{"compound": "Li₂S₂Se₂SiZn", "space_group": "Pmn2₁", "method": "r2SCAN", "shear modulus [GPa]": 18, "Young's modulus [GPa]": 48}